Simulation summary

* tetragonal B2NP (#115), under an applied pressure of 8 GPa: HSE06 lowest optical phonon frequency at Γ (imaginary shown as negative) 433.2 cm^-1